First-principles data

With HSE, we obtain for niobium-site tungsten (W<sub>Nb</sub>) in tetragonal AlIr<sub>2</sub>NbSr (space group I-4m2) (1 of 5 replaced) (remark: doubtful: it includes the strain energy of another functional's geometry) a substitutional energy of 1.2 eV. Calculations on indium-site calcium (Ca<sub>In</sub>) in 3R-InAgO<sub>2</sub> (1 of 7 replaced) with LDA (remark: doubtful: it includes the strain energy of another functional's geometry) yield a substitutional energy of -1.9 eV. With HSE, we obtain for zinc-site mercury (Hg<sub>Zn</sub>) (next to 1 Pd and 9 Zn) in triclinic Zn<sub>11</sub>PdLa (space group P-1) (1 of 22 replaced) a substitutional energy of 0.2 eV. With TPSS, we obtain for selenium-site arsenic (As<sub>Se</sub>) in trigonal Sn<sub>3</sub>SeTe<sub>2</sub> (space group P-3m1) (1 of 4 replaced) (remark: doubtful: it includes the strain energy of another functional's geometry) a substitutional energy of 0.9 eV.